Calculated properties

Boltzmann equation in r²SCAN, with Ga's mass set to 114.8 gives Sc3GaS6 (space group R3) (temperature: 300, mass of: Ga, mass: 114.8) a mean lattice thermal conductivity at 300 K by the Boltzmann equation in r2SCAN, with one element's mass changed of 1.21 W/(m K), a lattice thermal conductivity in its best direction at 300 K by the Boltzmann equation in r2SCAN, with one element's mass changed of 1.28 W/(m K), a lattice thermal conductivity in its worst direction at 300 K by the Boltzmann equation in r2SCAN, with one element's mass changed of 1.17 W/(m K), a ratio of the best direction's lattice thermal conductivity to the worst's at 300 K by the Boltzmann equation in r2SCAN, with one element's mass changed of 1.10, a mean lattice thermal conductivity with one isotope of each element at 300 K by the Boltzmann equation in r2SCAN, with one element's mass changed of 1.21 W/(m K) and a mean width of the phonons, as a share of their frequency, at 300 K by the Boltzmann equation in r2SCAN, with one element's mass changed of 5.10 %.
Boltzmann equation in r²SCAN+rVV10, with Pb's mass set to 118.7 gives In2PbTe (space group I-42d) (temperature: 300, mass of: Pb, mass: 118.7) (remark: without scattering by electrons; metallic, and in good metals electrons carry most of the heat; the lattice part leaves out scattering by electrons, so may be too high) a mean lattice thermal conductivity at 300 K by the Boltzmann equation in r2SCAN, with one element's mass changed of 1.38 W/(m K), a lattice thermal conductivity in its best direction at 300 K by the Boltzmann equation in r2SCAN, with one element's mass changed of 1.42 W/(m K), a lattice thermal conductivity in its worst direction at 300 K by the Boltzmann equation in r2SCAN, with one element's mass changed of 1.30 W/(m K), a ratio of the best direction's lattice thermal conductivity to the worst's at 300 K by the Boltzmann equation in r2SCAN, with one element's mass changed of 1.09, a mean lattice thermal conductivity with one isotope of each element at 300 K by the Boltzmann equation in r2SCAN, with one element's mass changed of 1.38 W/(m K) and a lattice thermal conductivity along a at 300 K by the Boltzmann equation in r2SCAN, with one element's mass changed of 1.42 W/(m K).
Boltzmann equation in r²SCAN, with Mg's mass set to 114.8 predicts that Mg3TeO6 (space group R-3) (temperature: 300, mass of: Mg, mass: 114.8) has a mean lattice thermal conductivity at 300 K by the Boltzmann equation in r2SCAN, with one element's mass changed of 6.49 W/(m K), a lattice thermal conductivity in its best direction at 300 K by the Boltzmann equation in r2SCAN, with one element's mass changed of 6.69 W/(m K), a lattice thermal conductivity in its worst direction at 300 K by the Boltzmann equation in r2SCAN, with one element's mass changed of 6.11 W/(m K), a ratio of the best direction's lattice thermal conductivity to the worst's at 300 K by the Boltzmann equation in r2SCAN, with one element's mass changed of 1.09, a mean lattice thermal conductivity with one isotope of each element at 300 K by the Boltzmann equation in r2SCAN, with one element's mass changed of 6.60 W/(m K) and a mean width of the phonons, as a share of their frequency, at 300 K by the Boltzmann equation in r2SCAN, with one element's mass changed of 2.27 %.
Boltzmann equation in r²SCAN+rVV10, with Cd's mass set to 200.6 predicts that CdIn2S4 (space group Fd-3m) (temperature: 300, mass of: Cd, mass: 200.6) has a mean lattice thermal conductivity at 300 K by the Boltzmann equation in r2SCAN, with one element's mass changed of 5.07 W/(m K), a lattice thermal conductivity in its best direction at 300 K by the Boltzmann equation in r2SCAN, with one element's mass changed of 5.07 W/(m K), a lattice thermal conductivity in its worst direction at 300 K by the Boltzmann equation in r2SCAN, with one element's mass changed of 5.07 W/(m K), a ratio of the best direction's lattice thermal conductivity to the worst's at 300 K by the Boltzmann equation in r2SCAN, with one element's mass changed of 1.00, a mean lattice thermal conductivity with one isotope of each element at 300 K by the Boltzmann equation in r2SCAN, with one element's mass changed of 5.11 W/(m K) and a mean width of the phonons, as a share of their frequency, at 300 K by the Boltzmann equation in r2SCAN, with one element's mass changed of 2.15 %.
Boltzmann equation in r²SCAN+rVV10, with I's mass set to 35.5 gives CrSI (space group Pmmn) (temperature: 300, mass of: I, mass: 35.5) (remark: without scattering by spins) a mean lattice thermal conductivity at 300 K by the Boltzmann equation in r2SCAN, with one element's mass changed of 12.93 W/(m K), a lattice thermal conductivity in its best direction at 300 K by the Boltzmann equation in r2SCAN, with one element's mass changed of 22.90 W/(m K), a lattice thermal conductivity in its worst direction at 300 K by the Boltzmann equation in r2SCAN, with one element's mass changed of 1.46 W/(m K), a ratio of the best direction's lattice thermal conductivity to the worst's at 300 K by the Boltzmann equation in r2SCAN, with one element's mass changed of 15.73, a mean lattice thermal conductivity with one isotope of each element at 300 K by the Boltzmann equation in r2SCAN, with one element's mass changed of 13.07 W/(m K) and a lattice thermal conductivity along a at 300 K by the Boltzmann equation in r2SCAN, with one element's mass changed of 22.90 W/(m K).
Boltzmann equation in r²SCAN+rVV10, with Mo's mass set to 52 gives Sr5MoN5 (space group C2/m) (temperature: 300, mass of: Mo, mass: 52.0) a mean lattice thermal conductivity at 300 K by the Boltzmann equation in r2SCAN, with one element's mass changed of 2.19 W/(m K), a lattice thermal conductivity in its best direction at 300 K by the Boltzmann equation in r2SCAN, with one element's mass changed of 2.57 W/(m K), a lattice thermal conductivity in its worst direction at 300 K by the Boltzmann equation in r2SCAN, with one element's mass changed of 1.48 W/(m K), a ratio of the best direction's lattice thermal conductivity to the worst's at 300 K by the Boltzmann equation in r2SCAN, with one element's mass changed of 1.74, a mean lattice thermal conductivity with one isotope of each element at 300 K by the Boltzmann equation in r2SCAN, with one element's mass changed of 2.19 W/(m K) and a mean width of the phonons, as a share of their frequency, at 300 K by the Boltzmann equation in r2SCAN, with one element's mass changed of 3.47 %.
Boltzmann equation in r²SCAN+rVV10, with Ba's mass set to 24.3 predicts that BaMg5As4 (space group P-3m1) (temperature: 300, mass of: Ba, mass: 24.3) has a mean lattice thermal conductivity at 300 K by the Boltzmann equation in r2SCAN, with one element's mass changed of 1.84 W/(m K), a lattice thermal conductivity in its best direction at 300 K by the Boltzmann equation in r2SCAN, with one element's mass changed of 1.93 W/(m K), a lattice thermal conductivity in its worst direction at 300 K by the Boltzmann equation in r2SCAN, with one element's mass changed of 1.65 W/(m K), a ratio of the best direction's lattice thermal conductivity to the worst's at 300 K by the Boltzmann equation in r2SCAN, with one element's mass changed of 1.17, a mean lattice thermal conductivity with one isotope of each element at 300 K by the Boltzmann equation in r2SCAN, with one element's mass changed of 1.86 W/(m K) and a mean width of the phonons, as a share of their frequency, at 300 K by the Boltzmann equation in r2SCAN, with one element's mass changed of 3.42 %.
Boltzmann equation in r²SCAN+rVV10, with S's mass set to 79 gives Zn2GeS4 (space group I-42m) (temperature: 300, mass of: S, mass: 79.0) a mean lattice thermal conductivity at 300 K by the Boltzmann equation in r2SCAN, with one element's mass changed of 9.03 W/(m K), a lattice thermal conductivity in its best direction at 300 K by the Boltzmann equation in r2SCAN, with one element's mass changed of 12.65 W/(m K), a lattice thermal conductivity in its worst direction at 300 K by the Boltzmann equation in r2SCAN, with one element's mass changed of 7.22 W/(m K), a ratio of the best direction's lattice thermal conductivity to the worst's at 300 K by the Boltzmann equation in r2SCAN, with one element's mass changed of 1.75, a mean lattice thermal conductivity with one isotope of each element at 300 K by the Boltzmann equation in r2SCAN, with one element's mass changed of 9.24 W/(m K) and a mean width of the phonons, as a share of their frequency, at 300 K by the Boltzmann equation in r2SCAN, with one element's mass changed of 0.84 %.
Boltzmann equation in r²SCAN, with Ga's mass set to 291 predicts that CuHg2GaS4 (space group I-4) (temperature: 300, mass of: Ga, mass: 291.0) has a mean lattice thermal conductivity at 300 K by the Boltzmann equation in r2SCAN, with one element's mass changed of 1.08 W/(m K), a lattice thermal conductivity in its best direction at 300 K by the Boltzmann equation in r2SCAN, with one element's mass changed of 1.08 W/(m K), a lattice thermal conductivity in its worst direction at 300 K by the Boltzmann equation in r2SCAN, with one element's mass changed of 1.08 W/(m K), a ratio of the best direction's lattice thermal conductivity to the worst's at 300 K by the Boltzmann equation in r2SCAN, with one element's mass changed of 1.01, a mean lattice thermal conductivity with one isotope of each element at 300 K by the Boltzmann equation in r2SCAN, with one element's mass changed of 1.09 W/(m K) and a mean width of the phonons, as a share of their frequency, at 300 K by the Boltzmann equation in r2SCAN, with one element's mass changed of 3.76 %.
Boltzmann equation in r²SCAN, with S's mass set to 79 predicts that Cu2CdSnSe3S (space group Cm) (temperature: 300, mass of: S, mass: 79.0) (remark: without scattering by electrons) has a mean lattice thermal conductivity at 300 K by the Boltzmann equation in r2SCAN, with one element's mass changed of 4.65 W/(m K), a lattice thermal conductivity in its best direction at 300 K by the Boltzmann equation in r2SCAN, with one element's mass changed of 5.14 W/(m K), a lattice thermal conductivity in its worst direction at 300 K by the Boltzmann equation in r2SCAN, with one element's mass changed of 4.18 W/(m K), a ratio of the best direction's lattice thermal conductivity to the worst's at 300 K by the Boltzmann equation in r2SCAN, with one element's mass changed of 1.23, a mean lattice thermal conductivity with one isotope of each element at 300 K by the Boltzmann equation in r2SCAN, with one element's mass changed of 4.68 W/(m K) and a lattice thermal conductivity along a at 300 K by the Boltzmann equation in r2SCAN, with one element's mass changed of 5.14 W/(m K).
Boltzmann equation in r²SCAN+rVV10, with Th's mass set to 91.2 predicts that Th2N2S (space group P-3m1) (temperature: 300, mass of: Th, mass: 91.2) has a mean lattice thermal conductivity at 300 K by the Boltzmann equation in r2SCAN, with one element's mass changed of 19.28 W/(m K), a lattice thermal conductivity in its best direction at 300 K by the Boltzmann equation in r2SCAN, with one element's mass changed of 23.09 W/(m K), a lattice thermal conductivity in its worst direction at 300 K by the Boltzmann equation in r2SCAN, with one element's mass changed of 11.66 W/(m K), a ratio of the best direction's lattice thermal conductivity to the worst's at 300 K by the Boltzmann equation in r2SCAN, with one element's mass changed of 1.98, a mean lattice thermal conductivity with one isotope of each element at 300 K by the Boltzmann equation in r2SCAN, with one element's mass changed of 19.37 W/(m K) and a mean width of the phonons, as a share of their frequency, at 300 K by the Boltzmann equation in r2SCAN, with one element's mass changed of 0.99 %.
Boltzmann equation in r²SCAN, with Ca's mass set to 24.3 gives CaBe2As2 (space group P-3m1) (temperature: 300, mass of: Ca, mass: 24.3) a mean lattice thermal conductivity at 300 K by the Boltzmann equation in r2SCAN, with one element's mass changed of 23.27 W/(m K), a lattice thermal conductivity in its best direction at 300 K by the Boltzmann equation in r2SCAN, with one element's mass changed of 27.56 W/(m K), a lattice thermal conductivity in its worst direction at 300 K by the Boltzmann equation in r2SCAN, with one element's mass changed of 14.69 W/(m K), a ratio of the best direction's lattice thermal conductivity to the worst's at 300 K by the Boltzmann equation in r2SCAN, with one element's mass changed of 1.88, a mean lattice thermal conductivity with one isotope of each element at 300 K by the Boltzmann equation in r2SCAN, with one element's mass changed of 23.38 W/(m K) and a mean width of the phonons, as a share of their frequency, at 300 K by the Boltzmann equation in r2SCAN, with one element's mass changed of 0.68 %.